Computed values

According to optB88-vdW//rev-vdW-DF2, the reaction Al(Me-amd)* → Al* + Me-amd* on Al-terminated θ-CuAl2(001) precovered with 8.2 N per nm² (1.46 nm² cell, Me-amd: N,N'-dimethylacetamidinate) (remark: the same calculation in rev-vdW-DF2 missed its lab check on clean surfaces' barriers; the saddle has no imaginary mode on a rigid slab; the surface itself rearranges; the search may have missed a lower arrangement of the layer; may include a further rebuilding of the surface; the barrier may be too low, as DFT didn't follow the whole path; DFT didn't follow the whole path; it binds differently on the clean surface) has a change in transition-state energy from the clean surface, with both energies relative to the gas of 0.47 eV.

At the RPBE level, substitutional Si on Ti sites at the (131) twin boundary of C54-TiSi2 (one antisite atom per 0.73 nm², with a the shortest axis and c the longest) (remark: not checked against measurements) shows an E_seg,min (from a substitutional site in bulk TiSi2, negative if bound) of -1.17 eV.

At the PBE0-D4//rev-vdW-DF2 level, the sublimation Ga2(NEt2)2(tBu)2H2(s) → Ga2(NEt2)2(tBu)2H2(g) (molecular crystal, space group P21/c, 2 formula units per primitive cell) (remark: the same calculation in rev-vdW-DF2 missed its lab check on differences between like compounds) shows a ΔE_sub (static, no vibrations) of 101.7 kJ/mol, a heat of sublimation at 298 K (approximated as static energy − 2RT) of 96.7 kJ/mol and a D4 contribution to ΔE_sub (static) of 115.9 kJ/mol.

According to hybrid DFT (HSE06), O-site vacancy in an amorphous InGaZnO4 model cooled at 3 K/ps (168-atom sample no. 6) (remark: a learned potential made the glass; not checked against measurements; the RPA puts such levels lower in energy) has a depth of the thermodynamic transition level ε(+2/0) below the CBM, using the most stable site for each charge of -0.28 eV.

According to hybrid DFT (HSE06), Si_Ga with an additional H near the a-SiO2/a-InGaZnO4 interface, model 2 (4.2 Å into the amorphous InGaZnO4 from interface 1) (remark: one site in one model) has a total spin moment in charge state +2 of 0.00 Bohr magnetons.

According to harmonic transition-state theory on RPBE//rev-vdW-DF2, the reaction CH2CH(O)CHC* + O* → CHCH(O)CHC* + OH* on the Ir(111) surface (remark: a much lower path may exist) has a log10 of the forward rate constant in s⁻¹ at 200 °C, per site at unit coverages of -1.2, a log10 of the forward rate constant in s⁻¹ at 300 °C, per site at unit coverages of 1.3, a log10 of the forward rate constant in s⁻¹ at 400 °C, per site at unit coverages of 3.1 and a log10 of the reverse rate constant in s⁻¹ at 300 °C, per site at unit coverages of 6.5.

At the rev-vdW-DF2 level, Al(CH<sub>3</sub>CH(CH<sub>2</sub>)CH<sub>3</sub>)2Cl on the Al termination of Al<sub>3</sub>Ta(110) (remark: a pose with a barely broken bond is lower; some starts fell apart, so it may be short-lived) shows a d_min(Al_ads-Al_surf) of 2.67 Å, a minimum bond length from adsorbed-species aluminum to surface tantalum of 2.78 Å, a minimum bond length from adsorbed-species carbon to surface aluminum of 2.15 Å, a minimum bond length from adsorbed-species chlorine to surface aluminum of 2.38 Å, a longest Al–C bond in the adsorbed species of 2.44 Å and a d_max(C-C) within the adsorbate of 1.54 Å.

According to r2SCAN on PBEsol geometries, randomly placed interstitial C atoms in Rh (Fm-3m) (2.9 per 100 lattice sites) has a density of states at the Fermi level of 1.2 states/(eV atom).

According to scalar-relativistic CCSD(T), the Mo + Ba system (two neutral atoms in free space) (lowest electronic state found, relative to the separate atoms) (remark: not checked against measurements; less sure, as one determinant describes the pair poorly) has an energy relative to the separated atoms at R = 2 Å of 2.692 eV, an energy relative to the separated atoms at R = 2.2 Å of 0.993 eV and an energy relative to the separated atoms at R = 2.4 Å of 0.368 eV.

According to CCSD(T)//ωB97X-D3(BJ), WOCl4 + SiHCl3 → WO(SiCl3)Cl3 + HCl (silylation, gas phase) (remark: not checked against measurements; its basis overbinds saddles with such heavy atoms, so the barrier is probably too low) has a 298 K activation enthalpy for the singlet channel measured from the separated-reactant asymptote of 152.1 kJ/mol.

According to ωB97X-D3(BJ), gaseous IrF2(NH2) (name: amidodifluoroiridium) has a ZPVE of 0.843 eV, a smallest harmonic wavenumber of 169 cm^-1 and a highest normal-mode frequency (harmonic) of 3629 cm^-1.

At the transition-state theory on ωB97M-V//r2SCAN+rVV10 level, bis(ethylcyclopentadienyl)ruthenium adsorbed on a full inhibitor layer of acetylacetone (enol) (bound by Hacac + NH2* → C5H7O2* + NH3; 3.4 per nm²), less one molecule per cell, on a-Si3N4 slab terminated by NH2 (4.3 nm⁻²) and NH (4.3 nm⁻²) (1.16 nm² cell) (remark: not checked against measurements; one patch of a glass that a learned potential made; the slab has a lower form; with estimated vibrations) shows an Arrhenius E_des for intact molecular desorption at 250 °C of 0.83 eV, a log10 of the molecular desorption rate constant in s⁻¹ at 150 °C of 8.4, a log10 of the molecular desorption rate constant in s⁻¹ at 250 °C of 10.3 and a log10 of the molecular desorption rate constant in s⁻¹ at 350 °C of 11.5.